| Crystal | Symmetry | System | Theory | Local moment on the Cr atom (charge +2, in its PAW sphere) [μB] | Local moment on the Cr atom (charge +1, in its PAW sphere) [μB] | Local moment on the Cr atom (charge 0, in its PAW sphere) [μB] | Local moment on the Cr atom (charge -1, in its PAW sphere) [μB] | Local moment on the Cr atom (charge -2, in its PAW sphere) [μB] |
|---|---|---|---|---|---|---|---|---|
| rhombohedral yttrium oxyfluoride | R-3m, #166 | Cr at the Y position (CrY) | DFT-r2SCAN | 0.93 | 1.81 | 2.62 | 3.27 | 2.92 |